Crystal; Space group; Theory; Result
tetragonal In₂CuAg₂; #139; HSE; energy of formation 0.0 eV/atom
orthorhombic SnCdTlKSe₄; #23; r²SCAN; "density 5.700 g/cm³; mean distance to the nearest neighbour 2.792 Å; lattice constant a 6.984 Å; lattice constant b 8.111 Å; lattice constant c 8.129 Å; mean distance from the Se site to its 2 nearest neighbours 2.633 Å"